crystal, case, method, remark, per-cell infrared absorption intensity for light polarized normal to the surface [km/mol]
(101)-oriented alpha-cristobalite SiO2 with 4.9 Q3 Si-OH surface sites per nm², "band of the Ge-O stretch of OH bonded to Ge (one mode per cell) at the reacting site before the step Ge-O-H* + HfCl4 → Ge-O-HfCl3* + HCl (earlier: GeCl4 binds at O-H and loses Cl as HCl, then H2O replaces the grafted group's Cl with OH, releasing HCl (three times)), cell covering 1.6 square nanometres", DFT-PBEsol, not checked against measurements, 1.9
H/Si(100)-(2×1) at 1 ML coverage (one H on each dimerized Si), "band of the C-C stretch of CH3 bonded to C (mixed with the C-C stretch of CH2 bonded to C and Si; one mode per cell) at the reacting site after the step Si-H* + Si(nPr)Cl3 → Si-Si(nPr)Cl2* + HCl, cell covering 1.2 square nanometres", r2SCAN+rVV10, not checked against measurements; the product may have lower forms, 0.2
"OH/H-terminated AlN(10-10) (one OH on each surface Al, one H on each surface N)", "band of the symmetric Hf-N stretch of N bonded to two C and Hf (mixed with the rock of CH3 bonded to N; symmetric N-C stretch of CH3 bonded to N; one mode per cell) at the reacting site after the step O-H* + Hf(NMe2)4 → O-Hf(NMe2)3* + HNMe2, cell covering 0.9 square nanometres", rev-vdW-DF2, not checked against measurements; the product may have lower forms, 4.9
"Si3N4(0001) (β phase, clean surface)", "band of the antisymmetric deformation of CH3 bonded to Si (mixed with the umbrella of CH3 bonded to N; 5 modes per cell) at the reacting site after the step SiMe3(NMe2) → SiMe3* + NMe2*, cell covering 1.5 square nanometres", DFT-PBEsol, not checked against measurements; the product may have lower forms, 9.5
"Ge(100)-(2×1), with one H on each dimer atom", "band of the bend of GeH bonded to three Ge (2 modes per cell) at the reacting site after the step Ge-H* + HfCl4 → Ge-HfCl3* + HCl, 1.3 nm² cell", DFT-PBEsol, not checked against measurements; the product may have lower forms, 0.7
amorphous InGaZnO4 with 6.9 OH per nm², "band of the O-H stretch of hydrogen-bonded OH bonded to two Zn (one mode per cell) at the reacting site before the step O-H* + O-AlMe2* → (O)2AlMe* + CH4 (earlier: AlMe3 monomer binds at O-H and loses Me as CH4), 1.2 nm² cell", r2SCAN+rVV10, "not checked against measurements; one small patch, and a learned potential made the glass; noisy force constants", 24
bare Mo(110), "band of the antisymmetric deformation of CH3 bonded to two Mo and Pt (mixed with the antisymmetric deformation of CH3 bonded to Pt; the higher in wavenumber of 2 such; one mode per cell) at the reacting site after the step Pt(MeCp)Me3 → Pt(MeCp)Me2* + Me*, 1.1 nm² cell", rev-vdW-DF2, "not checked against measurements; other bonds also changed, which the equation doesn't show; the product may have lower forms", 0.0
Rh(111) (clean), "band of the in-plane vibration of H bonded to three Rh (mixed with the up-and-down vibration of H bonded to three Rh; the higher in wavenumber of 2 such; one mode per cell) at the reacting site after the step SiH2Cl* → SiH2* + Cl* (earlier: SiH2Cl2 dissociates at its bond to Cl), cell covering 1.0 square nanometres", DFT-PBEsol, not checked against measurements; the product may have lower forms, 0.4
"OH-covered monoclinic HfO2(-111) (2.3 terminal OH nm⁻², 2.3 bridging OH nm⁻²)", "band of the Si-O stretch of O bonded to Hf and Si (one mode per cell) at the reacting site after the step O-H* + Si2Cl6 → O-Si(SiCl3)Cl2* + HCl (SiCl3 = trichlorosilyl), cell covering 1.3 square nanometres", r2SCAN+rVV10, not checked against measurements; the product may have lower forms, 78
Ru(0001) (clean), "band of the antisymmetric C-H stretch of CH3 bonded to C (6 modes per cell) at the reacting site after the step SiH3(NiPr2) → SiH3* + NiPr2*, cell covering 1.0 square nanometres", r2SCAN+rVV10, not checked against measurements; the product may have lower forms, 13